Computed values

crystal & symmetry & case & theory & calculated E$_{gap}$ [eV] & measured \\
\hline
L12 Al$_{3}$Ta & - & - & GW (G0W0@PBE) & 0.0 & Al3Ta (I4/mmm): band gap 0 eV (metallic, no gap) \\
V3Cu & Cmmm & at 5 GPa & DFT (r2SCAN) & 0.0 & - \\
Al$_{2}$InRh & I$\bar{4}$m2 & - & hybrid DFT (HSE06) & 0.0 & - \\
In$_{3}$Rh$_{2}$Sc$_{3}$ & P$\bar{6}$2m & - & hybrid DFT (HSE06) & 0.0 & - \\